DFT results

With DFT-LDA, we obtain for CdHgSSe in I$\bar{4}$m2 a shear modulus (Hill average) of 13.48 GPa, a Young's modulus (Hill average) of 37.69 GPa, a highest zone-centre vibration of the computed cell of 286.9 cm⁻¹, an energy relative to the Pmm2 order of 0.007 meV/atom, a Poisson's ratio (Hill average) of 0.398 and a longitudinal speed of sound in a polycrystal of 3.459 km/s.
Calculations on Cu3PSe4 in I-42m with PET-OMAD-S (machine-learned potential) yield a shear modulus (Hill average) of 27.49 GPa, a Young's modulus (Hill average) of 73.37 GPa, an elastic constant C11 of 97.85 GPa, an elastic constant C12 of 62.38 GPa, an elastic constant C13 of 62.93 GPa and an elastic constant C33 of 93.73 GPa.
Calculations on Ti4MoAl3 in P4/mmm with PET-OMat-S (machine-learned potential) yield a shear modulus (Hill average) of 35.94 GPa, a Young's modulus (Hill average) of 97.95 GPa, an elastic constant C11 of 142.3 GPa, an elastic constant C12 of 123.0 GPa, an elastic constant C13 of 105.9 GPa and an elastic constant C33 of 127.0 GPa.
Calculations on Sc2PtGa in P4/mmm with MACE-MPA-0 (machine-learned potential) yield a shear modulus (Hill average) of 38.55 GPa, a Young's modulus (Hill average) of 101.6 GPa, an elastic constant C11 of 125.3 GPa, an elastic constant C12 of 92.53 GPa, an elastic constant C13 of 69.94 GPa and an elastic constant C33 of 122.5 GPa.
With rev-vdW-DF2, we obtain for PbSrAsBr in R3m a shear modulus (Hill average) of 15.13 GPa, a Young's modulus (Hill average) of 38.17 GPa, an elastic constant C11 of 58.84 GPa, an elastic constant C12 of 16.54 GPa and an elastic constant C13 of 17.00 GPa.
With SevenNet-0 (machine-learned potential), we obtain for RbNaRuF6 in P312 a shear modulus (Hill average) of 8.24 GPa, a Young's modulus (Hill average) of 21.99 GPa, an elastic constant C11 of 35.30 GPa, an elastic constant C12 of 19.57 GPa, an elastic constant C13 of 16.81 GPa and an elastic constant C33 of 26.18 GPa.
With PBEsol+D3, we obtain for ILiO$_{2}$ in P4$_{2}$/ncm a shear modulus (Hill average) of 24.87 GPa, a Young's modulus (Hill average) of 64.83 GPa, an elastic constant C11 of 84.98 GPa, an elastic constant C12 of 65.70 GPa and an elastic constant C13 of 30.56 GPa.
With DFT (PBEsol), we obtain for Li$_{2}$MoSe$_{4}$ in Fd$\bar{3}$m a shear modulus (Hill average) of 13.91 GPa, a Young's modulus (Hill average) of 36.44 GPa, an elastic constant C11 of 55.89 GPa, an elastic constant C12 of 19.96 GPa and an elastic constant C44 of 11.72 GPa.
With PET-OMAD-S (machine-learned potential), we obtain for O$_{6}$PtSnSr$_{2}$ in Fm$\bar{3}$m a shear modulus (Hill average) of 86.11 GPa, a Young's modulus (Hill average) of 219.4 GPa, an elastic constant C11 of 340.4 GPa, an elastic constant C12 of 72.21 GPa, an elastic constant C44 of 63.52 GPa and a Poisson's ratio (Hill average) of 0.274.
With PET-OMat-S (machine-learned potential), we obtain for MnFe4Pd4Ni in P4mm a shear modulus (Hill average) of 71.77 GPa, a Young's modulus (Hill average) of 184.8 GPa, an elastic constant C11 of 258.9 GPa, an elastic constant C12 of 44.54 GPa, an elastic constant C13 of 120.1 GPa and an elastic constant C33 of 223.0 GPa.
Calculations on Mo5Cr3 in Cmmm with MACE-MPA-0 (machine-learned potential) yield a shear modulus (Hill average) of 114.3 GPa, a Young's modulus (Hill average) of 306.3 GPa, a Poisson's ratio (Hill average) of 0.340, a longitudinal speed of sound in a polycrystal of 7.136 km/s, a transverse speed of sound in a polycrystal of 3.511 km/s and an elastic Debye temperature of 484.3 K.
Calculations on K2CeF6 in P-62m with PET-OMat-S (machine-learned potential) yield a shear modulus (Hill average) of 20.84 GPa, a Young's modulus (Hill average) of 53.81 GPa, an elastic constant C11 of 70.41 GPa, an elastic constant C12 of 32.51 GPa, an elastic constant C13 of 19.04 GPa and an elastic constant C33 of 106.6 GPa.
Calculations on Cu3AgCd2Si2S8 in C2 with PET-OMAD-S (machine-learned potential) yield a shear modulus (Hill average) of 25.80 GPa, a Young's modulus (Hill average) of 69.69 GPa, a Poisson's ratio (Hill average) of 0.350, a longitudinal speed of sound in a polycrystal of 4.992 km/s, a transverse speed of sound in a polycrystal of 2.396 km/s and an elastic Debye temperature of 299.0 K.
With PET-OMAD-S (machine-learned potential), we obtain for LuNaTe$_{2}$ in P$\bar{6}$m2 a shear modulus (Hill average) of 9.86 GPa, a Young's modulus (Hill average) of 26.47 GPa, a highest zone-centre vibration of the computed cell of 172.0 cm⁻¹, an energy relative to the P63/mmc order of 156.0 meV/atom, a Poisson's ratio (Hill average) of 0.342 and a longitudinal speed of sound in a polycrystal of 2.533 km/s.
With rVV10, we obtain for TaWSn2S8 in P3m1 (on the lattice of TaWV2S8) (remark: doubtful: the result may have an error that comes from the set-up or the analysis) a shear modulus (Hill average) of 21.90 GPa, a Young's modulus (Hill average) of 60.20 GPa, an elastic constant C13 of 33.43 GPa and an elastic constant C44 of 2.02 GPa.
Calculations on Fe$_{15}$Pd in Pm$\bar{3}$m with MACE-MPA-0 (machine-learned potential) yield a shear modulus (Hill average) of 85.86 GPa, a Young's modulus (Hill average) of 223.2 GPa, an elastic constant C11 of 255.6 GPa, an elastic constant C12 of 150.6 GPa, an elastic constant C44 of 119.4 GPa and a Poisson's ratio (Hill average) of 0.300.